Compound & System & Theory & Remark & ¹⁷O C_Q [MHz] \\
\hline
amorphous indium gallium zinc oxide with an atomic ratio of In:Ga:Zn = 2:1:1 & O atom (bonded to 2 In and 1 Zn; 3.13 Å from the defect) at an O vacancy holding one H (charge +1; as H on metal; the missing O was bonded to 3 In and 1 Zn; nearest metals Zn at 1.9 Å, In at 2.1 Å, In at 2.5 Å, In at 2.6 Å and Zn at 3.5 Å) & LAK on r2SCAN geometries & such values missed their lab check; a learned potential made the glass & 6.09 \\
amorphous indium gallium zinc oxide with an atomic ratio of In:Ga:Zn = 3:1:2 & O atom (bonded to 2 In and 1 Zn at 1.92 to 2.15 Å), undefected host, quenched structure no. 4 & LAK on r2SCAN geometries & such values missed their lab check; a learned potential made the glass; the sign means little, as η is near 1 & -4.49 \\
amorphous In-Zn oxide (In:Zn = 1:3) & O atom (bonded to 2 In and 2 Zn; 2.92 Å from the defect) at an O vacancy holding two H (charge +2; as one H on metal and a hydroxyl; the missing O was bonded to 3 In and 1 Zn; nearest metals Zn at 2.1 Å, In at 2.1 Å, In at 2.2 Å, In at 2.7 Å and Zn at 2.8 Å) & LAK on r2SCAN geometries & such values missed their lab check; a learned potential made the glass & 2.86 \\
a-InGaZnO₄ (low density, 5.53 g/cc) & O atom (bonded to 3 In and 1 Zn; 3.35 Å from the defect) at an O vacancy holding one H (charge +1; as H on metal; the missing O was bonded to 1 Ga and 2 Zn; nearest metals Ga at 1.7 Å, Zn at 2.0 Å, Ga at 3.0 Å, Zn at 3.1 Å and Ga at 3.7 Å) & LAK on r2SCAN geometries & such values missed their lab check; a learned potential made the glass & -2.44 \\